First-principles data

We ran vdW-DF on Cu2 Ge1 Hf1 O4 in P-3m1 (remark: doubtful: it includes the strain energy of another functional's geometry) and found that its formation energy from the elements is -1.54 eV per atom.

We ran DFT-PBE on Fe1 O6 Pb2 Ta1 in Pmm2 and found that its net magnetization is 0.43 μB/atom.

When Ga1 Na1 Se2 in Ibam (on the lattice of InGaSe2) is calculated with DFT-PBEsol, the mean nearest-neighbour distance is 2.698 angstrom and the average distance from the Na site to its first coordination shell is 3.198 angstrom.

We ran DFT-PBE on PtPdGeSi in P21/m (-0.5% biaxial strain in the (001) plane) and found that its V/N is 15.9 Å³ per atom.

When ordered CdSe0.5S0.5 in P-4m2 (+1% uniaxial strain along [100]) is calculated with Stillinger-Weber (force field), the V/N is 26.4 Å³ per atom.

When tetragonal silver gallium sulfide is calculated with DFT-PBE, the computed minimum direct band gap is 0.931 eV. In experiments on it, the band gap is 2.55 eV (chalcopyrite).

We ran AM05 on NiAs-type chromium antimonide (started as P63/mmc) and found that its D(E) averaged from about 0.4 eV below to about 0.4 eV above EF is 0.578 states/eV per atom, its electron spin polarization in an energy window around EF is 34.28 % and its largest local magnetic moment (spin contribution) is 3.014 μ_B. As measured, CrSb (P63/mmc) has an ordered moment of 2.7 μB (hexagonal, for Cr, neutron diffraction).

When ordered Mg0.25Zn0.75Se in P3m1 (+4.5% biaxial strain in the (0001) plane) is calculated with PBEsol+D3(BJ), the strain energy is 29.67 meV/atom and the mean in-plane normal stress in the tension-positive convention is 4.398 GPa.

When N3 Nb1 Ti2 in P-3m1 is calculated with DFT-PBEsol, the formation energy from the elements is -1.71 eV per atom.

We ran PET-MAD-S 1.6 (machine-learned potential) on a sheet of GeBi2Te4 and found that its mean 2D Young's modulus is 68.82 N/m.

We ran PET-OMat-S (machine-learned potential) on bcc indium and found that its elastic stiffness c11 is 43.31 GPa, its elastic stiffness c12 is 35.21 GPa and its elastic stiffness c44 is -0.10 GPa.

We ran DFT-PBE on SrMn2O4 in C2/c and found that its aggregate shear-wave velocity VS is 2.892 km/s and its Debye temperature from elastic constants is 413.7 K.

We ran DFT (LDA) on ordered W0.25Mo0.75O2 in P-6m2 (+1% uniaxial strain along [1-100]) and found that its electron effective mass m* is 0.64 m_e.

We ran DFT-PBE on Hf3 O8 Si1 in P-43m and found that its isotropic shear modulus μ (Hill approximation) is 90.02 GPa, its modulus of elasticity (Hill average) is 239.5 GPa, its elastic stiffness c11 is 385.9 GPa, its elastic stiffness c12 is 160.3 GPa and its elastic stiffness c44 is 77.37 GPa.

We ran DFT-PBE on Ag3 La1 Si2 in P6/mmm and found that its formation energy from the elements is -0.13 eV per atom.

We ran GLLB-SC on NaC in I41/acd (+2.25% biaxial strain in the (001) plane, other dimensions held) and found that its computed E_gap is 6.53 eV.